monoclinic Y6RhS5 [C2/m, no. 12] | r²SCAN | ρ_ph(300 K) along the best-conducting direction (r2SCAN): 87.93 μΩ cm
cubic Y6ScS8 [Fm-3m, no. 225] | r²SCAN | ρ_ph(300 K) along the best-conducting direction (r2SCAN): 30.00 μΩ cm
Dy4Ir7Ge6 [Im-3m] | r²SCAN | ρ_ph(300 K) along the best-conducting direction (r2SCAN): 42.86 μΩ cm
monoclinic Tb5Te6 [C2/m, no. 12] | r²SCAN | ρ_ph(300 K) along the best-conducting direction (r2SCAN): 35.33 μΩ cm